First-principles data

1. diamond cubic Si [Fd-3m], Au on Si's site next to B on Si's site, charge +1, spin 1/2, about C3v symmetry: r2SCAN on HSE06 geometries (remark: sensitive to the k-mesh) integrated spin density summed over all Au sites 0.12 electrons, integrated spin density summed over all B sites 0.27 electrons, integrated spin density summed over all Si sites 0.61 electrons
2. β-Si₃N₄ [No. 176], Au_Si, q = +1, S = 1, approximate C1 symmetry: HSE06 integrated spin density summed over all Au sites 0.33 electrons, integrated spin density summed over all N sites 1.63 electrons, integrated spin density summed over all Si sites 0.04 electrons
3. monoclinic HfO₂ [No. 14], Au_Hf, charge state 0, total spin 1/2, approximate point group C1: PBEsol on HSE06 geometries (remark: this charge is never the stable one) integrated spin density summed over all Au sites 0.02 electrons, integrated spin density summed over all Hf sites -0.02 electrons, integrated spin density summed over all O sites 1.00 electrons